Crystal & Symmetry & Functional & Energy of formation [eV per atom] \\
\hline
Sc2NbPt6Ni3 intermetallic & C2/m & SevenNet-l3i5 (machine-learned potential) & -0.80 \\
Ga5PAsSb3 & Imm2 & r²SCAN & -0.29 \\